Within RPBE, volume diffusion of Ru in fcc Rh (remark: the same calculation in r2SCAN missed its lab check; not relaxed in its magnetic state) is found to have a ΔE(Ru_Rh–V_Rh) vs. the lowest-energy Ru configuration there of 1.68 eV.
Within DFT-r2SCAN, a v_C-S_C pair in 4H-silicon carbide (space group P6₃mc) (4H polytype, charge +2, Cs symmetry, atom: the defect's S, with 4 Si as neighbours) is found to have a highest single-atom vibrational wavenumber with all other atoms frozen of 406 cm^-1, an Einstein-oscillator wavenumber ν̃_E for one atom vibrating along its second-stiffest axis in an otherwise rigid lattice of 402 cm^-1 and an Einstein wavenumber along the softest principal axis (all other atoms fixed) of 338 cm^-1.
Within binary-encounter-Bethe (BEB) theory on G0W0 levels//ωB97X-D3(BJ), gaseous RuCp(SiH3)(CO)2 (name: dicarbonyl(cyclopentadienyl)(silyl)ruthenium) (remark: not checked against measurements) is found to have a Maxwell-averaged electron ionisation rate coefficient ⟨σv⟩ at Te = 2 eV of 9.6e-16 m³/s, a Maxwell-averaged electron ionisation rate coefficient ⟨σv⟩ at Te = 3 eV of 6.8e-15 m³/s, a Maxwell-averaged electron ionisation rate coefficient ⟨σv⟩ at Te = 5 eV of 4e-14 m³/s and a Maxwell-averaged electron ionisation rate coefficient ⟨σv⟩ at Te = 10 eV of 2e-13 m³/s.
the transition state for the gas-phase protolysis reaction WH₂(CH₃)₄ + H₂ → WH₃(CH₃)₃ + CH₄ (singlet path) was studied in ωB97X-D3(BJ), where its r_H–C (forming bond) equals 1.48 Å and its Mayer bond order of the developing hydrogen–carbon bond equals 0.31.
Within LAK on r2SCAN geometries, an O atom (bonded to 4 Zn; 3.96 Å from the defect) at interstitial H (charge -1; as H on metal; nearest metals Zn at 1.7 Å, Zn at 1.8 Å, Zn at 2.8 Å, Zn at 3.3 Å and Zn at 3.4 Å) in amorphous gallium-zinc oxide (1:5 Ga:Zn) (remark: such values missed their lab check; a learned potential made the glass; usually not the lowest form at this charge) is found to have a nuclear quadrupole coupling constant C_Q of ¹⁷O of -2.38 MHz.
Within HSE06 ΔSCF on r2SCAN+rVV10 geometries, an O atom (in C6H14O3V; bonded to V; accepting an H bond from O) of the adsorbed product of the step O-H* + VO(OiPr)3 → O-VO(OiPr)2* + iPrOH on (0001)-oriented α-Al₂O₃ with its surface hydroxylated to 15.3 bridging OH per nm² (coverage 0.73 per nm²) (remark: its lab check passed, but had no case like this; the product may have lower forms; less sure, as electrons probably drifted into a level that the hole pulls down) is found to have an O 1s core ionization energy (relative to the vacuum level of the surface with no adsorbate, calibrated using one experimental peak) of 535.37 eV and a ΔEB(O 1s) relative to the substrate line of 1.22 eV.
Within DFT-r2SCAN, an isolated [100] nanowire with a diameter of 1.05 nm, made of Al₃Hf (space group I4/mmm) (D022 structure, 20 atoms per repeat, as Al15Hf5) (remark: this method missed its lab check on elements' work functions; partly reconstructed from the ideal cut) is found to have a WF of 4.03 eV.
Within r2SCAN with a full core hole, an O atom (neighbours In at 2.09 Å (which has 5 O), In at 2.15 Å (5 O), In at 2.18 Å (6 O)) in In-Ga-Zn oxide (amorphous, 10:1:1 metal atomic ratio) (defect-free, quenched sample 1, 1 eV broadening, energy scale calibrated to ZnO's measured peak) (remark: such values missed their lab check; a learned potential made the glass) is found to have an onset energy of the oxygen K-edge NEXAFS spectrum at the 0.25 Mb level of 531.22 eV, a center of gravity of the O K-edge absorption from 528 to 548 eV of 538.32 eV, an energy of the 1st of 2 peaks in the oxygen K-edge X-ray absorption spectrum of 532.9 eV and an O K-edge photoabsorption peak location (no. 2 of 2) of 540.0 eV.
A Cl atom (in Cl2P; bonded to P; one of 2 alike) of reacted PCl3 (split into Cl2P (on Si) and Cl (on Si)) on Si(100)-(2×1) with every dimer capped by one OH and one H, the OH groups aligned on one side of the row (coverage 0.85 per nm²) was studied in HSE06 ΔSCF on r2SCAN+rVV10 geometries (remark: not checked against measurements; the surface is metastable, as it has a lower form; other products may be lower), where its Cl 2p3/2 binding energy minus that of Cl bonded to P in gaseous PCl₃ equals -2.32 eV.
the gas-phase dissociation VCl3(OSiMe3) → VCl3 + OSiMe3 was studied in PBE0-D3(BJ)//ωB97X-D3(BJ) (remark: not checked against measurements), where its bond dissociation energy at 0 K equals 3.92 eV.
the gas-phase silylation VOCl3 + SiHCl3 → VO(SiCl3)Cl2 + HCl was studied in ωB97X-D3(BJ) (remark: a species has a lower, rearranged form), where its d(V–Si) of the new bond in the first product equals 2.43 Å, its Mayer's bond order for the new vanadium-silicon bond in the first-listed product equals 0.88 and its net atomic charge of V in the first product by Hirshfeld partitioning equals 0.37 e.
The point defect Fᵢ in VC (vanadium monocarbide) (space group Fm-3m) (F takes a site of C and pushes that atom out, under 1 bar of F2, if no compound forms) was studied in r2SCAN+rVV10 on rescaled r2SCAN geometries (remark: not checked against measurements; run without spin, though r2SCAN would give the crystal moments), where its log10 of the fluorine solubility (atoms per host atom) at 100 °C equals -2.6, its log10 of the fluorine solubility (atoms per host atom) at 400 °C equals -3.0 and its log10 of the fluorine solubility (atoms per host atom) at 800 °C equals -3.1.
InSb (space group F-43m) doped with 4.5×10²⁰ cm⁻³ Cd occupying 3.12% of the In sublattice (periodic array of neutral dopants, at the undoped r2SCAN+rVV10 lattice, no spin-orbit coupling) was studied in HSE06 on r2SCAN geometries (remark: this method missed its lab check), where its increase in the optical absorption threshold energy equals 0.391 eV, its hole optical mass equals 0.369 m_e and its unscreened free-carrier plasma energy equals 1.30 eV.
An O atom (of a hydroxyl; neighbours Zn at 1.99 Å (which has 4 O), Zn at 1.99 Å (4 O), Zn at 1.99 Å (4 O); H at 1.033 Å; 1.03 Å from the defect) at interstitial H (charge +1; as a hydroxyl; nearest metals Zn at 2.4 Å, Zn at 2.4 Å, Zn at 2.5 Å, Zn at 2.5 Å and In at 3.0 Å) in amorphous indium-zinc oxide (1:3 In:Zn) was studied in HSE06 on r2SCAN geometries (remark: such values missed their lab check; a learned potential made the glass; includes a lasting rearrangement of the glass; the sign means little, as η is near 1), where its nuclear quadrupole coupling constant C_Q of ¹⁷O equals 2.50 MHz and its asymmetry parameter η of the electric field gradient tensor equals 0.87.
Within LAK with a full core hole on r2SCAN geometries, an O atom (of a hydroxyl; neighbours Ga at 1.92 Å (which has 4 O), Zn at 2.01 Å (4 O), Zn at 2.18 Å (4 O); H at 0.985 Å; 0.98 Å from the defect) at interstitial H (charge +1; as a hydroxyl; nearest metals Ga at 2.4 Å, Zn at 2.5 Å, Ga at 2.7 Å, Ga at 2.8 Å and Zn at 2.8 Å) in amorphous gallium-zinc oxide (2:1 Ga:Zn) (1 eV broadening, energy scale calibrated to ZnO's measured peak) (remark: such values missed their lab check; a learned potential made the glass) is found to have an onset energy of the oxygen K-edge NEXAFS spectrum at the 0.25 Mb level of 534.44 eV, a center of gravity of the O K-edge absorption from 528 to 548 eV of 539.74 eV, an energy of the 1st of 2 peaks in the oxygen K-edge X-ray absorption spectrum of 537.8 eV and an O K-edge photoabsorption peak location (no. 2 of 2) of 541.1 eV.
Within ωB97M-V/SMD//B3LYP-D4, F⁻-induced Si–O bond scission in the SiO₂ model cluster Si(OSiH₃)F₂-OSiH₃ in water (4 further explicit waters, etchant at 1 mol/L, associative path) (remark: this method missed its lab check) is found to have an electronic energy of the adduct (third intermediate) referenced to the infinitely separated reactants of -59.8 kJ mol⁻¹, an electronic energy of TS4 (Si–O bond cleavage) relative to the separated reactants of -56.3 kJ mol⁻¹ and an E_elec(PC) rel. to isolated reactants of -81.1 kJ mol⁻¹.